Calculated properties

| Formula | Case | Functional | Remark | Ea from the adsorbed state [eV] | Energy of the TS referenced to the separated reactants [eV] | Reverse activation energy [eV] |
|---|---|---|---|---|---|---|
| hydroxylated anatase TiO2(001), with 4.7 terminal OH per nm² | etch step HF(g) → F (on 1 Ti) + H (on 1 O) (HF splitting its H-F bond, starting over Ti and O), 1.28 nm² cell | RPBE//r2SCAN+rVV10 | not checked against measurements | 0.31 | 0.28 | 0.28 |